Simulation summary

cubic Si [Fd-3m], cleavage through a sheet of Al on Si sites in the (111) plane, 1.95 Al per nm² or 1 per 4 primitive cells of the plane, neutral cell, cut between atomic planes 2.36 Å apart by r2SCAN => cohesive stress at a rigid separation of 0.25 Å 16.1 GPa, cohesive stress at a rigid separation of 0.45 Å 20.3 GPa, cohesive stress at a rigid separation of 0.6 Å 21.0 GPa, cohesive stress at a rigid separation of 0.65 Å 21.0 GPa, cohesive stress at a rigid separation of 0.9 Å 19.4 GPa, cohesive stress at a rigid separation of 1.4 Å 13.9 GPa